{"formula": "Ca2YBiO6", "sg": "P2_1/c, #14", "xc": "DFT-r2SCAN", "computed direct band gap [eV]": 2.94}